Simulation summary

Q: What does RPBE//rev-vdW-DF2 give for CH2C(C)OH adsorbed on Rh(211) (remark: the same calculation in rev-vdW-DF2 missed its lab check)?
A: The formation energy (against CH4(g), H2O(g) and H2(g)) is 4.06 eV.

Q: What does r2SCAN give for O-site F in amorphous In-Ga mixed oxide ([In]:[Ga] = 3:1) (at an O site originally bonded to Ga at 1.81 Å, Ga at 1.99 Å, In at 2.10 Å, Fermi level at the conduction band minimum, against ½F2 and ½O2) (remark: a learned potential made the glass; not checked against measurements; one site in one model; in a larger cell the conduction band may take its electrons; includes a lasting rearrangement of the glass)?
A: The formation energy (charge -1) is 1.03 eV.

Task: estimate the RPBE//rev-vdW-DF2 result for cyclo[C(CCH)CCHCHCH] adsorbed on Ir(211) (remark: the same calculation in rev-vdW-DF2 missed its lab check).
Answer: formation energy (against CH4(g) and H2(g)) 9.12 eV

Q: What does optB88-vdW//rev-vdW-DF2 give for Al(N(CH3)2) adsorbed on Al-terminated RuAl(100) (remark: the same calculation in rev-vdW-DF2 missed its lab check)?
A: The formation energy (against Al(s), CH4(g), NH3(g) and H2(g)) is 1.00 eV.

Task: estimate the r²SCAN+rVV10//rev-vdW-DF2 result for the C(CHCH2)CHCHCHCH ring adsorbed on Ru(10-11) (remark: the same calculation in rev-vdW-DF2 missed its lab check).
Answer: formation energy (against CH4(g) and H2(g)) 5.17 eV

Task: estimate the HISS result for O-site F in amorphous Ga-Zn mixed oxide ([Ga]:[Zn] = 2:1) (at an O site originally bonded to Ga at 1.85 Å, Ga at 1.92 Å, Zn at 2.20 Å, Zn at 2.24 Å, Fermi level at the conduction band minimum, against ½F2 and ½O2) (remark: a learned potential made the glass; not checked against measurements; one site in one model; may include the glass's own relaxation; includes a lasting rearrangement of the glass).
Answer: formation energy (charge -1) 1.21 eV

Q: What does RPBE//rev-vdW-DF2 give for CHCHCHCHC on Si-terminated tetragonal MoSi2(112) (remark: the same calculation in rev-vdW-DF2 missed its lab check; the surface itself rearranges)?
A: The formation energy (against CH4(g) and H2(g)) is 6.78 eV.

Q: What does HSE06 (relaxed in HSE06) give for O-site N in amorphous In-Zn mixed oxide ([In]:[Zn] = 1:2) (at an O site originally bonded to Zn at 1.95 Å, Zn at 1.98 Å, In at 2.17 Å, In at 2.28 Å, Fermi level at the conduction band minimum, against ½N2 and ½O2) (remark: a learned potential made the glass; not checked against measurements, and a related check on crystals missed; one site in one model)?
A: The formation energy (charge +1) is 5.38 eV, the formation energy (charge 0) is 4.77 eV and the formation energy (charge -1) is 4.60 eV.

Q: What does rev-vdW-DF2 give for N(CH3)2 adsorbed on the Cl-precovered (7.5 nm⁻²), Al/Ni-terminated NiAl(110) surface (0.94 nm² cell) (remark: this method missed its lab check on clean surfaces)?
A: The formation energy (against CH4(g), NH3(g) and H2(g)) is 1.67 eV and the change in adsorption energy from the clean surface (positive if weaker) is 0.20 eV.

Task: estimate the r²SCAN+rVV10//rev-vdW-DF2 result for CH3C(O)2CC(C)O adsorbed on Mo(110) (remark: the same calculation in rev-vdW-DF2 missed its lab check; some starts fell apart, so it may be short-lived).
Answer: formation energy (against CH4(g), H2O(g) and H2(g)) 4.28 eV

Q: What does r²SCAN+rVV10//rev-vdW-DF2 give for SiF2CH3 adsorbed on CsCl-type RuSi(110) with Ru/Si termination (remark: the same calculation in rev-vdW-DF2 missed its lab check)?
A: The formation energy (against CH4(g), SiH4(g), HF(g) and H2(g)) is -3.58 eV.

Task: estimate the r2SCAN result for N on O's site in amorphous InGaZnO4 of low density (5.53 g/cm³) (at an O site originally bonded to Ga at 1.85 Å, Zn at 1.87 Å, Zn at 1.97 Å, Fermi level at the conduction band minimum, against ½N2 and ½O2) (remark: a learned potential made the glass; not checked against measurements, and a related check on crystals missed; a single hole may be bound too weakly; one site in one model).
Answer: formation energy (charge 0) 4.24 eV

Q: What does HSE06 give for interstitial-type H defect near the boundary of non-crystalline SiO2 on non-crystalline InGaZnO4 (0.6 Å into the amorphous SiO2 from interface 2, bonded to 1 O at charge +1, bonded to 1 In + 1 Zn at charge -1, Fermi level at the VBM of amorphous InGaZnO4, against H2 molecules) (remark: one site in one model; not checked against measurements)?
A: The formation energy (charge +1) is -3.08 eV.

Task: estimate the r²SCAN+rVV10//rev-vdW-DF2 result for the AlF2 adsorbate on Pt(111) (remark: the same calculation in rev-vdW-DF2 missed its lab check).
Answer: formation energy (against Al(s), HF(g) and H2(g)) -4.64 eV

Task: estimate the HISS result for N on O's site in amorphous In-Zn oxide (In:Zn = 2:1) (at an O site originally bonded to In at 2.13 Å, In at 2.17 Å, In at 2.18 Å, In at 2.24 Å, Fermi level at the conduction band minimum, against ½N2 and ½O2) (remark: a learned potential made the glass; not checked against measurements, and a related check on crystals missed; a single hole may be bound too weakly; one site in one model).
Answer: formation energy (charge 0) 4.92 eV

Task: estimate the HISS result for interstitial F in amorphous In-Ga-Zn oxide (In:Ga:Zn = 1:1:4) (at a site where it rests at charge -1 as a fluoride ion, with F bonded to Zn at 1.96 Å, Zn at 2.03 Å, Fermi level at the conduction band minimum, against ½F2) (remark: a learned potential made the glass; not checked against measurements; one site in one model).
Answer: formation energy (charge -1) -3.69 eV

Q: What does optB88-vdW//rev-vdW-DF2 give for Ir(Me-amd) adsorbed on Al/Ir-terminated IrAl(110) (Me-amd: N,N'-dimethylacetamidinate) (remark: the same calculation in rev-vdW-DF2 missed its lab check)?
A: The formation energy (against Ir(s), CH4(g), NH3(g) and H2(g)) is 4.38 eV.

Task: estimate the r²SCAN+rVV10//rev-vdW-DF2 result for the C(O)CH2CHCHCHCH2CH2CH ring adsorbed on Cu(111) (remark: the same calculation in rev-vdW-DF2 missed its lab check).
Answer: formation energy (against H2O(g), CH4(g) and H2(g)) 9.17 eV

Task: estimate the RPBE//rev-vdW-DF2 result for CH2NCH on Si-terminated tetragonal WSi2(112) (remark: the same calculation in rev-vdW-DF2 missed its lab check).
Answer: formation energy (against CH4(g), NH3(g) and H2(g)) 3.25 eV

Q: What does r2SCAN give for interstitial O in amorphous In-Ga-Zn oxide (In:Ga:Zn = 3:1:1) (at a site where it rests at charge 0 as a peroxide ion, with O bonded to In at 2.19 Å, In at 2.25 Å, and O bonded to Zn at 2.05 Å, In at 2.23 Å, Fermi level at the conduction band minimum, against ½O2) (remark: a learned potential made the glass; not checked against measurements, and a related check on crystals missed; a single hole may be bound too weakly; one site in one model)?
A: The formation energy (charge -1) is 0.45 eV.

Q: What does HISS give for an O vacancy near the interface of amorphous Hf0.5Zr0.5O2 on amorphous SiO2 (3.1 Å into the amorphous SiO2 from interface 1, at a site bonded to 2 Si, Fermi level at the VBM of amorphous Hf0.5Zr0.5O2, against O2 molecules) (remark: one site in one model; not converged with the cell's size; not checked against measurements)?
A: The formation energy (charge +2) is -0.56 eV.

Task: estimate the r2SCAN result for the C_Si defect near the polar-face SiO2/4H-SiC interface (1.4 Å into the 4H-SiC from interface 2, the C face, (000-1), of 4H-SiC against SiO2, at a site bonded to 4 C, Fermi level at the VBM of 4H-SiC, against graphite and Si) (remark: one site in one model; includes a wider rearrangement of the stack; not checked against measurements).
Answer: formation energy (charge +2) 3.05 eV and formation energy (charge -2) 9.31 eV

Q: What does r2SCAN give for Cl on O's site in amorphous In-Ga-Zn oxide (In:Ga:Zn = 2:1:2) (at an O site originally bonded to Ga at 1.82 Å, In at 2.17 Å, In at 2.27 Å, In at 2.31 Å, Fermi level at the conduction band minimum, against ½Cl2 and ½O2) (remark: a learned potential made the glass; not checked against measurements; one site in one model)?
A: The formation energy (charge +1) is 2.23 eV.

Q: What does DD-PBE0 give for interstitial O in amorphous In-Ga oxide (In:Ga = 1:5) (at a site where it rests at charge 0 as a peroxide ion, with O bonded to Ga at 1.89 Å, In at 2.19 Å, and O bonded to Ga at 1.92 Å, Ga at 1.99 Å, Fermi level at the conduction band minimum, against ½O2) (remark: a learned potential made the glass; not checked against measurements, and a related check on crystals missed; a single hole may be bound too weakly; one site in one model; a lower form of another sort isn't counted)?
A: The formation energy (charge -1) is -0.38 eV.

Task: estimate the rev-vdW-DF2 result for Co(NO) on the Al/Co-terminated (110) surface of CoAl (remark: this method missed its lab check).
Answer: formation energy (against Co(s), NH3(g), H2O(g) and H2(g)) 2.54 eV

Task: estimate the r²SCAN+rVV10//rev-vdW-DF2 result for CHNH2 adsorbed on θ-CuAl2(001) with Al termination (remark: the same calculation in rev-vdW-DF2 missed its lab check).
Answer: formation energy (against CH4(g), NH3(g) and H2(g)) 0.28 eV

Q: What does RPBE//rev-vdW-DF2 give for CH2CH adsorbed on Si-terminated ZrSi2(021) (axes c < a < b) (remark: the same calculation in rev-vdW-DF2 missed its lab check)?
A: The formation energy (against CH4(g) and H2(g)) is 2.06 eV.

Q: What does HISS give for interstitial F in amorphous In-Zn-O with an In/Zn atomic ratio of 1/3 (at a site where it rests at charge -1 as a fluoride ion, with F bonded to Zn at 2.00 Å, In at 2.36 Å, In at 2.47 Å, Fermi level at the conduction band minimum, against ½F2) (remark: a learned potential made the glass; not checked against measurements; one site in one model)?
A: The formation energy (charge -1) is -3.51 eV.

Q: What does HSE06 give for Ga_Al point defect close to the interface of amorphous Al2O3 on amorphous InGaZn4O7 (0.9 Å into the amorphous Al2O3 from interface 1, at a site bonded to 4 O, Fermi level at the VBM of amorphous InGaZn4O7, against α-Ga and fcc Al) (remark: one site in one model; a hybrid's energy for a metal is a doubtful reference; not checked against measurements)?
A: The formation energy (charge 0) is 2.85 eV.

Task: estimate the HISS result for O vacancy close to the Si(001)/HfO2 interface (6.5 Å into the amorphous HfO2 from interface 1, the upper (001) face of Si against HfO2, at a site bonded to 3 Hf, Fermi level at the VBM of Si, against O2 molecules) (remark: one site in one model; a lower structure may be missing; not checked against measurements).
Answer: formation energy (charge +2) 3.64 eV

Q: What does r2SCAN give for O-site N in amorphous Ga-Zn mixed oxide ([Ga]:[Zn] = 5:1) (at an O site originally bonded to Ga at 1.79 Å, Ga at 1.88 Å, Ga at 1.91 Å, Fermi level at the conduction band minimum, against ½N2 and ½O2) (remark: a learned potential made the glass; not checked against measurements, and a related check on crystals missed; one site in one model)?
A: The formation energy (charge +1) is 6.28 eV and the formation energy (charge -1) is 3.12 eV.

Q: What does r²SCAN+rVV10//rev-vdW-DF2 give for Al(C2H5)Br on the Al/Sc-terminated (111) surface of Al3Sc (remark: the same calculation in rev-vdW-DF2 missed its lab check)?
A: The formation energy (against Al(s), HBr(g), CH4(g) and H2(g)) is -0.98 eV.